Computed values

When a sheet of Ga4SeS3 (in-plane uniaxial ε = +1.6%, ⊥ shortest lattice translation, other dimensions kept constant) is calculated with r2SCAN+D3(BJ) (remark: doubtful), the electron affinity is 3.76 eV.